formula; case; functional; remark; result
hydroxylated α-Al2O3(0001) with 15.3 bridging OH/nm²; "reaction O-Hf(NEtMe)3* + H2O → O-Hf(NEtMe)2(OH)* + HNEtMe (co-reactant's ligand exchange; following O-H* + Hf(NEtMe)4 → O-Hf(NEtMe)3* + HNEtMe; the grafted Hf is bonded to one O and two OH of the surface), 1.37 nm² supercell"; HSE06-D3(BJ)//r2SCAN+rVV10; r2SCAN+rVV10 missed its lab check on barriers; "activation barrier (from the adsorbed state) 0.89 eV; transition-state energy (relative to the separated reactants) 0.28 eV; reverse barrier (from the adsorbed products) 1.52 eV"
c-Si; Zn–B complex (Zn_Si–B_Si), ground-state configuration in each charge state; HSE06; the spin is unsure; "lowest principal value of the elastic dipole (positive if it expands the crystal) (charge 0) -7.1 eV; middle principal value of the elastic dipole (positive if it expands the crystal) (charge 0) -5.7 eV; highest principal value of the elastic dipole (positive if it expands the crystal) (charge 0) -0.5 eV"